Within r2SCAN+rVV10, a top Ga atom (originally bonded to 3 F and 2 O) carrying 2 OiPr (the surface has 2 F fewer) on fluorinated β-Ga2O3(010) with 11.6 F/nm² (1.37 nm² cell) (remark: a state may be metastable; the surface is metastable, as it has a lower form) is found to have a Bader charge of the Ga atom of 2.02 e, a summed ligand Bader charge of -1.12 e, a Δz(Ga), outward positive of 0.09 angstrom, a minimum Ga-surface bond length of 1.87 angstrom and a number of unbroken bonds between the Ga atom and the surface of 3.